Calculated properties

Q: What does r2SCAN+rVV10 shifted to the HSE06 gap give for Cl8 Na2 Sr1 Th1 [#10]?
A: The n∞ is 1.66, the clamped-ion dielectric permittivity ε(∞) is 2.76, the n(589 nm) is 1.68, the optical anisotropy Δn in the long-wavelength limit is 0.032, the 589 nm birefringence is 0.035 and the constringence is 42.

Q: What does r2SCAN+rVV10 shifted to the HSE06 gap give for S6 Sm2 Tb1 Tl3 [#12]?
A: The n∞ is 2.59, the clamped-ion dielectric permittivity ε(∞) is 6.72, the n(589 nm) is 2.78, the optical anisotropy Δn in the long-wavelength limit is 0.054, the 589 nm birefringence is 0.069 and the E_onset (direct absorption, α = 1/μm) is 3.06 eV.